Calculated properties

Task: estimate the r2SCAN+rVV10 result for Si in place of Hf at the 180° domain wall on (010) in polar orthorhombic (Pca21) HfO2 (with the tetragonal pattern kept and the polar layers in register, at +1% biaxial strain across the polar axis, charge 0, defect at (0, 0, 0) of the non-polar parent's cell, one defect per 53 Å² of wall, wall moving with oxygen staying in its cation tetrahedron) (remark: not checked against measurements; the wall slides freely from some places).
Answer: overall activation energy for the domain wall to cross the defect, easier direction 1.220 eV and maximum cumulative energy rise as the domain wall passes the defect, harder direction 1.220 eV